baddeleyite-type hafnium oxide, C-Ta pair (CO–TaHf), charge 0, spin 1/2, on the O site with 4 Hf at a mean 2.20 Å, about C1 symmetry, nucleus: O with 3 Hf at 2.13 to 2.29 Å and 1 Ta at 2.26 Å, 2.62 Å from the atom with the most spin by HSE06 hybrid DFT (remark: this charge is never the stable one) -> net p spin on the atom (in its PAW sphere) 0.022 electrons